Calculated properties

crystal  case  theory  remark  gallium-71 quadrupolar coupling magnitude C_Q averaged across 5 sites where the atom is gallium [MHz]  absolute ⁷¹Ga C_Q (lowest of 5 sites where that metal is Ga) [MHz]  max abs(C_Q) of ⁷¹Ga for 5 sites with Ga as that atom [MHz]  1σ spread of the ⁷¹Ga NQCC (C_Q, absolute value) across 5 Ga-occupied sites [MHz]
amorphous In-Ga oxide (In:Ga = 2:1)  nearest metal to an H on metal at an O vacancy holding two H (charge +2)  LAK on r2SCAN geometries  such values missed their lab check; a learned potential made the glass; some sites include a lasting rearrangement of the glass  19.4  13.1  23.4  4.2